compound; space group; system; theory; computed band gap [eV]
BSe; Fmm2; -; rev-vdW-DF2; 1.78
ScBiS2; C2/c; -2.4% uniaxial deformation along [010], cell otherwise fixed; rMS-RPBEl; 0.00